1. amorphous InGaZnO4, O atom (bonded to 1 Ga and 2 Zn; to 1 Ga and 3 Zn without the defect; 2.71 Å from the defect) at an O vacancy (charge 0; the missing O was bonded to 1 In, 1 Ga and 1 Zn; nearest metals In at 1.6 Å, Ga at 1.7 Å, Zn at 2.2 Å, Zn at 3.0 Å and Ga at 3.6 Å): HSE06 on r2SCAN geometries (remark: such values missed their lab check; a learned potential made the glass) ¹⁷O quadrupole coupling constant (C_Q) 3.54 MHz